Compound  Space group  Functional  Result
IrLa₂LiO₆  P2₁/c, monoclinic  r2SCAN  largest local spin moment inside an integration sphere 0.80 μ_B; min E(other magnetic orders) − min E(altermagnetic orders) -21 meV per magnetic atom
CoInPtZr  F4̄3m, cubic  r2SCAN  largest local spin moment inside an integration sphere 1.80 μ_B